Computed values

Compound  Symmetry  Functional  Result
Hf3Pt3Ge2C  I-4m2  r²SCAN  mass per unit volume 12.86 g/cm^3; avg. NN distance rNN 2.585 Å; unit-cell parameter a 4.342 Å; cell length c 17.50 Å; average first-shell bond length around the Hf site 2.818 Å
Mg4AuZr  P6/mmm  r²SCAN  mass per unit volume 5.359 g/cm^3; avg. NN distance rNN 2.845 Å; unit-cell parameter a 4.806 Å; cell length c 5.970 Å; average distance from the Mg site to its 3 nearest neighbors 2.775 Å